We ran HSE06 on a V_O–H complex near the m-HfO2(001)/a-SiO2 interface (0.5 Å into the monoclinic HfO2 from interface 2) (remark: one site in one model; this method missed its lab check) and found that its isotropic Si-29 hyperfine coupling constant of the atom with the largest spin density, charge state 0 is -1302.4 MHz.

We ran HSE06 on a silicon vacancy near the interface between SiO2 and Si0.75Ge0.25(110) strained to the Si lattice (0.8 Å into the Si0.75Ge0.25 from interface 2, at a site bonded to 1 O + 3 Si) (remark: one site in one model; its rebonding leaves an atom further out short of a bond; this method missed its lab check) and found that its isotropic Si-29 hyperfine coupling constant of the atom with the largest spin density, charge state +1 is -245.7 MHz.